compound, symmetry, system, theory, remark, minimum acoustic wave modulus ρv_min² (10% strain in tension) [GPa], minimum acoustic wave modulus ρv_min² (15% strain in tension) [GPa], minimum acoustic wave modulus ρv_min² (22.5% strain in tension) [GPa]
Pd, Fm-3m, "in tension along [111], other stresses relaxed", r²SCAN, "a lower, probably false magnetic state was set aside; past the first instability in r2SCAN", -5.1, -14.5, -22.2